Computed values

[MACE-MPA-0 (machine-learned potential)] PdCo2Sn2 (Pmma, #51): bulk modulus B_0 = 130 GPa
[r2SCAN meta-GGA] ordered Ga0.5Al0.5P (C2/m, #12): bulk modulus B_0 = 81 GPa